[HSE06 hybrid DFT] Ca-Ti co-doped wurtzite AlN with 16.7% Ca and 16.7% Ti on the cation sites, unstressed single-domain crystal, disorder represented by a single Al32Ca8Ti8N48 quasirandom cell (remark: not checked against measurements): C11 = 290 GPa, C12 = 132 GPa, C13 = 112 GPa, C33 = 240 GPa, C44 = 87 GPa